- distrontium stannate (Sr2SnO4) (Cmce), (110) slab, 5.2 Å thick film: r2SCAN+D3(BJ) ionization energy 4.63 eV
- Pb3Sn2S2Se3 (R3m), (11-20) surface, 4.2 Å film: r2SCAN ionization energy 4.81 eV
- Nb3TeCl7 (P-3m1), free-standing 2D crystal, layer count 2: r2SCAN+D3(BJ) ionization energy 5.38 eV
- titanium platinum nickel silicide (Ti3Pt2NiSi3) (Imm2), (010) slab, 12.2 Å thick film: HISS ionization energy 4.68 eV
- La2NSeF (110) (C2/m), 3.8 Å thick film: LDA (remark: doubtful: the cells may differ in a second way, such as a distortion that only some of them made, so their differences needn't come from the stated change) ionization energy 3.78 eV
- vacancy-ordered double perovskite cesium tin(IV) bromide (111), 18.7 Å thick film: r2SCAN+D3(BJ) ionization energy 6.55 eV
- InGa4NAs4 (11-20) (R3m), 5.9 Å thick film: HSE06 ionization energy 5.57 eV
- potassium manganese trichloride (KMnCl3) (P4/mbm), (100) slab, 10.3 Å thick film: HSE06 (remark: not the ground state) ionization energy 6.82 eV
- Sb6SeTe8, neutral Te vacancy (site 2 of 4) in a sheet, 30-atom cell: HSE06 ionization energy 5.13 eV
- barium osmium fluoride (BaOsF6) (R-3m), (11-20) slab, 7.5 Å thick film: r2SCAN+rVV10 ionization energy 5.49 eV
- Ba2MgAl2As4 (C2/m), (010) surface, 8.1 Å film: SCAN+rVV10 ionization energy 3.53 eV
- BaSrCdPBi (100) (Cmc21), 9.2 Å thick film: rMS-RPBEl ionization energy 3.19 eV